zincblende GaAs, Ta_Ga center, charge 0, spin 1, about Td symmetry, nucleus: As with 3 Ga at 2.46 Å and 1 Ta at 2.52 Å, 2.52 Å from the atom with the most spin, mean of 4 alike by PBEsol on HSE06 geometries (remark: the isotropic part lacks core polarization; in a test radical the isotropic part was over 25% off the all-electron value) → Fermi contact hyperfine constant of ⁷⁵As -35.1 MHz, ⁷⁵As anisotropic hyperfine constant b (A∥ = a + 2b) -2.31 MHz